Calculated properties

gas-phase Sb(N(CH3)2)3 + CH3 -> Sb(CH3NCH2)(N(CH3)2)2 + CH4 was studied in PBE0-D3(BJ)//ωB97X-D3(BJ), where its H(products) − H(reactants) at 298 K equals -64.0 kJ mol⁻¹.
The C_i–Mg_Si pair in 4H-SiC (on the quasi-cubic site of Si, net spin 1 μB at charge +1 and 0 μB at charge 0, in a metastable form at charge +1) was studied in HISS (remark: such values missed their lab check), where its ΔE_rel at q = +1, initial geometry q = 0 equals 0.42 eV, its dimensionless Huang–Rhys coupling constant S for the defect relaxing in charge state +1 from its charge 0 geometry equals 6.2, its effective vibrational quantum ħΩ at charge +1 along the generalized coordinate Q between charge states +1 and 0 equals 61 meV, its ΔE_rel at q = 0, initial geometry q = +1 equals 0.48 eV, its dimensionless Huang–Rhys coupling constant S for the defect relaxing in charge state 0 from its charge +1 geometry equals 6.7 and its effective vibrational quantum ħΩ at charge 0 along the generalized coordinate Q between charge states +1 and 0 equals 66 meV.